Calculated properties

| Crystal | Case | Theory | Remark | ΔE‡ from the separately adsorbed reactants [eV] |
|---|---|---|---|---|
| the reaction Rh(acac)(cod)* + H* → Rh(cod)* + Hacac* on Rh(211) | Hacac: acetylacetone (enol), acac: acetylacetonate, cod: 1,5-cyclooctadiene | rev-vdW-DF2 | this method missed its lab check; a lower path, on which other bonds change too, may exist; the barrier may be far too high, as the path may not begin at the reactant's lowest pose; only an estimate, as no saddle converged | 0.83 |
| surface reaction CH3(ads) + O(ads) → CH2(ads) + OH(ads) on Ir(100) | - | rev-vdW-DF2 | this method missed its lab check; a lower minimum lies just before the saddle | 0.77 |
| reaction Ru(cod)(CO)3* + O* → Ru(cyclo[CCH2CH2CHCHCH2CH2CH])(CO)3* + OH* on Ru(0001) precovered with 7.5 O per nm² | 1.59 nm² cell, cod: 1,5-cyclooctadiene | rev-vdW-DF2 | this method missed its lab check on clean surfaces' barriers; a ligand is bound by another atom than usual | 1.79 |
| reaction MoF5* + SiI3* → MoF4* + SiFI3* on tetragonal MoSi2(110) with a mixed Mo/Si termination | - | RPBE//rev-vdW-DF2 | only an estimate, as no saddle converged; further bonds break past the saddle | 0.96 |